ZrAuZn4 [P6/mmm] by HSE12s+SOC → calculated E<sub>g</sub> 0.0 eV
Pt<sub>2</sub>Co<sub>3</sub>Gd [P6/mmm] by HISS → calculated E<sub>g</sub> 0.0 eV
CaLiAs [P6<sub>3</sub>/mmc], same cell size and shape as LiSrAs by DFT-r2SCAN → calculated E<sub>g</sub> 1.6 eV
Ge<sub>7</sub>C [Amm2], under biaxial strain of -1.6% in the (001) plane by DFT-HSE06 → calculated E<sub>g</sub> 0.0 eV
SnZn<sub>2</sub>SiSbAs<sub>3</sub> [P1] by HISS+SOC → calculated E<sub>g</sub> 1.3 eV
NaHS [P2<sub>1</sub>/m] by DFT-r2SCAN → calculated E<sub>g</sub> 4.0 eV
RhMgN [P4/mmm] by HSEsol → calculated E<sub>g</sub> 0.0 eV
BaZnSnSi2 [I-4m2] by HSE03 → calculated E<sub>g</sub> 0.0 eV
wolframite-type TaScO<sub>4</sub>, -3% strain along [010], no Poisson relaxation by evGW@r2SCAN → calculated E<sub>g</sub> 6.9 eV
AlCd<sub>2</sub>NaS<sub>4</sub> [I-42m] by DFT (LDA) → calculated E<sub>g</sub> 1.7 eV
PdNiRu<sub>2</sub>P<sub>2</sub> [P-4m2] by vdW-DF-C09 → calculated E<sub>g</sub> 0.0 eV
ZnPd2Cu [Fm-3m] by DFT-HSE06 → calculated E<sub>g</sub> 0.0 eV
VNO [P2<sub>1</sub>/c] by B3PW91 → calculated E<sub>g</sub> 1.9 eV
rock salt TaC, +3% strain applied along the [111] axis by DFT-PBEsol → calculated E<sub>g</sub> 0.0 eV
Hf<sub>2</sub>S [P6<sub>3</sub>/mmc] by HSE03 → calculated E<sub>g</sub> 0.0 eV
TiGeSi [Fdd2] by PBEsol+SOC → calculated E<sub>g</sub> 0.0 eV